Task: estimate the DD-PBE0 on HSE06 geometries result for the V_N–Sc_Al center in wurtzite AlN (charge 0, spin 1/2, about Cs symmetry, nucleus: N with 4 Al at 1.89 to 1.92 Å, 3.58 Å from the atom with the most spin, mean of 2 alike).
Answer: isotropic ¹⁴N hyperfine coupling a 5.69 MHz, axial ¹⁴N hyperfine coupling b (A∥ = a + 2b) 0.69 MHz, quadrupole coupling eQVzz/h of ¹⁴N 0.44 MHz and net spin on the atom (in its Voronoi cell) 0.014 electrons

Task: estimate the HSE06 result for Ge on Si's site next to interstitial Fe in diamond cubic Si (Fd-3m) (net spin 3 μB at charge +1 and 2 μB at charge 0) (remark: the pair isn't bound at some charges).
Answer: transition level above valence band (+1/0) 0.78 eV and transition level below conduction band (+1/0) 0.36 eV

Task: estimate the HSE06 result for an O vacancy with added H near the interface of amorphous SiO2 on β-Ga2O3(-201) (1.0 Å into the β-Ga2O3 from interface 1) (remark: one site in one model).
Answer: net spin moment (charge state 0) 1 μB, length of the H atom's shortest bond, to Ga (charge state 0) 1.662 Å, intrinsic atomic orbital (IAO) charge of the H atom (charge state 0) -0.17 e and largest Hirshfeld spin of one atom, on Ga (charge state 0) 0.52 μB

Task: estimate the r²SCAN on HSE06 geometries result for the H_i–P_Si center in ZrSiO4 (I4_1/amd) (-1 charge state, S = 1/2, symmetry close to C1) (remark: this charge is never the stable one).
Answer: net spin on all the H atoms 0.00 electrons, net spin on all the O atoms 0.20 electrons, net spin on all the P atoms 0.01 electrons, net spin on all the Si atoms 0.02 electrons and net spin on all the Zr atoms 0.77 electrons

Q: What does transition-state theory on r²SCAN+rVV10 give for a lone Co adatom on the Ir-alloyed Ru(0001) surface, with Ir in 25% of top-layer sites (remark: not checked against measurements; the added element's arrangement is assumed)?
A: The rate per path of hopping in the easiest direction (25 °C) is 1.1e+09 s⁻¹, the rate per path of hopping in the easiest direction (100 °C) is 5.3e+09 s⁻¹, the rate per path of hopping in the easiest direction (250 °C) is 3.2e+10 s⁻¹ and the rate per path of hopping in the easiest direction (400 °C) is 8.5e+10 s⁻¹.

Q: What does HSE06 (partly with r²SCAN force constants) + T-matrix and Boltzmann transport give for a N_Te center in zinc blende ZnTe (defects of charge -1, ignoring scattering from mobile carriers) (remark: the same calculation in r2SCAN missed its lab check on dopants that give free carriers; the defect's scattering is probably a little low)?
A: The threshold defect concentration (lowering the lattice thermal conductivity at 300 K by 10%) is 1.9e+19 cm⁻³ and the threshold defect concentration (lowering the lattice thermal conductivity at 300 K by 50%) is 2.7e+20 cm⁻³.

Q: What does HSE06 give for B on Si's site next to Ti on Si's site in beta-Si3N4 (P63/m) (charge 0, spin 1/2, about Cs symmetry, nucleus: N with 1 B at 1.63 Å, 1 Si at 1.78 Å and 1 Ti at 1.96 Å, with the most spin)?
A: The net p spin on the atom (in its PAW sphere) is 0.480 electrons.

Q: What does harmonic transition-state theory on optB88-vdW//rev-vdW-DF2 give for dissociation of H from adsorbed SiH3OC(CH3)(CHC(CH3)(O)), leaving SiH2OC(CH3)(CHC(CH3)(O))* with H* also adsorbed, at Ir(100) (remark: the same calculation in rev-vdW-DF2 missed its lab check on barriers; it probably has a faster way to split; the saddle is mainly another motion than the bond's breaking)?
A: The log10 of the backward rate constant in s⁻¹ (300 °C, per site at unit coverages) is -4.8 and the log10 of the reaction probability per collision from the gas (300 °C) is 0.0.

Q: What does optB86b-vdW give for polar α-In2Se3-type monolayer Al2Te3 covered with a monolayer of PtS2 ((2×2)/(√3×√3)R30° supercell, polar layer strained to match, polarization pointing away from PtS2 on its octahedral side) (remark: not checked against measurements)?
A: The electrostatic potential step (vacuum above minus below) is -1.485 V.

Task: estimate the r2SCAN result for Mo substitution for Si at the (114)[1-10] symmetric tilt GB in C11b-type WSi2 (on the most open Si site of the GB, 1 solute/0.82 nm²) (remark: not checked against measurements; the solute relaxes over 1 Å off that site).
Answer: segregation energy from a substitutional site in bulk WSi2 (negative if bound) -2.71 eV

Task: estimate the PBEsol on rescaled r²SCAN geometries result for Cl bound to the Hf vacancy in HfB2 (P6/mmm) (Cl adjacent to 4 B and 2 Hf, including the cost of creating the vacancy, HCl as Cl source with H2 as by-product, elemental reservoir for the removed Hf) (remark: not checked against measurements).
Answer: solution energy (without zero-point energy) 10.05 eV and solution energy (with zero-point energy from r2SCAN) 10.06 eV

Task: estimate the r²SCAN+rVV10 result for the reaction La(NMe2)* + Cl* + HNMe2(g) → La(NMe2)2* + HCl(g) at a top La atom (originally bonded to 8 Cl) on (10-10) surface of LaCl3 (A = 1.96 nm² per surface cell) (remark: not checked against measurements).
Answer: reaction energy of the ligand's uptake 1.54 eV

Task: estimate the HISS result for C on Ge's site next to N on Ge's site in diamond-cubic Ge (Fd-3m) (net spin 1 μB at charge -2 and 0 μB at charge -3) (remark: it has rearranged away from the named sites; one charge is never the lowest (negative U); such values missed their lab check).
Answer: emission width at 0 K (hole capture at charge -3) 0.08 eV

Q: What does DD-r²SCAN give for Ba on Hf's site next to Ta on Hf's site in monoclinic HfO2 (P21/c) (net spin 1 μB at charge +2 and 0 μB at charge +1) (remark: the host also self-traps holes; from an extrapolated curve; such barriers missed their lab check, and real ones can be far lower)?
A: The classical capture barrier from the configuration-coordinate curves (hole capture at charge +1) is 0.01 eV and the Marcus capture barrier (hole capture at charge +1) is 0.03 eV.

Q: What does HSE06 on r²SCAN geometries give for a Zn atom (bonded to 3 O; to 4 O without the defect; 1.73 Å from the defect) at an O vacancy (charge 0; the missing O was bonded to 4 Zn; nearest metals Zn at 1.6 Å, Zn at 1.7 Å, Zn at 1.8 Å, Zn at 2.0 Å and Zn at 3.4 Å) in non-crystalline In-Zn oxide of metal composition In:Zn = 1:5 (remark: such values missed their lab check; a learned potential made the glass; the sign means little, as η is near 1)?
A: The quadrupole coupling C_Q of ⁶⁷Zn is -17.3 MHz.

Task: estimate the RPBE result for a single Cr adatom at a close-packed step on vicinal Pt(100) (remark: the same calculation in r2SCAN+rVV10 missed its lab check on barriers).
Answer: hopping barrier along the step's foot 0.609 eV, barrier for descending the step by a hop, from its upper edge 0.939 eV and barrier for descending the step by exchange, from its upper edge 0.484 eV

Q: What does HSEsol give for the H_i–Ca_La center in rhombohedral LaAlO3 (R-3c) (lowest-energy configuration for each charge state) (remark: rough, as the host's stress is far from linear; not checked against measurements)?
A: The lowest principal value of the elastic dipole (positive if it expands the crystal) (charge 0) is -2.7 eV, the middle principal value of the elastic dipole (positive if it expands the crystal) (charge 0) is 3.0 eV and the highest principal value of the elastic dipole (positive if it expands the crystal) (charge 0) is 3.7 eV.

Q: What does ωB97M-V//ωB97X-D3(BJ) give for the gas-phase reaction Hf(MeCp)2(CH3)2 + cyclo[NHSiH2NHSiH2] → Hf(NHSiH2NHSiH2(cyclo[C(CH3)CHCHCHCH]))(MeCp)(CH3)2 (second reactant: a molecular model of a silazane ring of two Si; surface modeled: silicon nitride) (remark: not checked against measurements; the new group bends back onto the metal, which a surface may not allow; a structure keeps a stray imaginary mode)?
A: The reaction enthalpy at 298 K is 15.5 kJ/mol, the Gibbs energy of reaction at 100 °C and 1 bar is 77.3 kJ/mol, the Gibbs energy of reaction at 200 °C and 1 bar is 95.6 kJ/mol, the Gibbs energy of reaction at 300 °C and 1 bar is 114.0 kJ/mol and the Gibbs energy of reaction at 400 °C and 1 bar is 132.5 kJ/mol.

Task: estimate the r²SCAN+rVV10 result for the etch step *AsH2 + *AsH → *As + AsH3(g) (AsH3 forming from AsH2 and a neighbouring AsH; once the site has reacted with 3 HBr) on adsorbate-free In0.5Ga0.5As(110) (1.46 nm² slab model) (remark: the alloy is an ordered stand-in).
Answer: As-H distance at the transition state (a bond that the reaction forms) 2.01 Å, As-H distance at the transition state (a bond that the reaction breaks) 1.82 Å, As-Ga distance at the transition state (a bond that the reaction breaks) 2.49 Å, As-In distance at the transition state (a bond that the reaction breaks) 3.20 Å and lower bound on the transition state's imaginary frequency 798 cm-1

Task: estimate the LC-ωPBE-D3(BJ)/SMD//B3LYP-D4 with no outer waters result for the aqueous conversion of [MoO2(C2HO4)2(H2O)] (distorted octahedral, singlet, ligand bound by 3 carboxyl O, protonated at carboxyl O ×2) to [MoO2(C2HO4)2] (octahedral, singlet, ligand bound by 4 carboxyl O, protonated at carboxyl O ×2) (balanced by liquid water; ligand, in any protonation state: oxalate) (remark: not checked against measurements).
Answer: standard Gibbs energy change at 25 °C -12.8 kJ/mol

Task: estimate the r²SCAN+rVV10 result for RuCp2 adsorbed on chlorinated α-Al2O3(0001), with 5.1 terminal Cl and 5.1 bridging OH per nm² (associative (non-dissociative) adsorption at 0.73 nm⁻²) (remark: not checked against measurements).
Answer: adsorption energy (negative if bound) -0.33 eV

Q: What does RPBE//rev-vdW-DF2 give for the MoCl* to Mo* + Cl* step over Si-terminated Mo3Si(110) pre-covered by O at 5.9 per nm² (lateral cell area: 1.35 nm²) (remark: the barrier may be too high, as the path starts above the reactants' lowest state; the layer rearranges into a higher form than its reference, and a lower one may exist)?
A: The activation barrier from the adsorbed reactant is 1.09 eV and the energy of the transition state less that on the clean surface, both relative to the gas is -0.18 eV.

Q: What does G0W0@ωB97X-D3(BJ)//ωB97X-D3(BJ) give for gaseous Ru(chd) (name: (1,3-cyclohexadiene)ruthenium) (remark: not checked against measurements)?
A: The binding energy of occupied level 1 (counted from the highest, with levels of like energy grouped) is 6.3 eV, the binding energy of occupied level 2 (counted from the highest, with levels of like energy grouped) is 7.0 eV, the binding energy of occupied level 3 (counted from the highest, with levels of like energy grouped) is 8.2 eV, the binding energy of occupied level 4 (counted from the highest, with levels of like energy grouped) is 8.9 eV, the binding energy of occupied level 5 (counted from the highest, with levels of like energy grouped) is 10.4 eV and the binding energy of occupied level 6 (counted from the highest, with levels of like energy grouped) is 11.5 eV.

Q: What does RPBE//rev-vdW-DF2 give for the dissociation of adsorbed Al(CH3)2Cl into adsorbed Al(CH3)2 and Cl on CH2CHCH2-precovered Al/Ir-terminated IrAl(110) (2.9 CH2CHCH2/nm²) (lateral cell area: 1.02 nm²) (remark: the layer rearranges into a higher form than its reference, and a lower one may exist; the clean surface's value is doubtful)?
A: The energy of the transition state less that on the clean surface, both relative to the gas is 1.61 eV.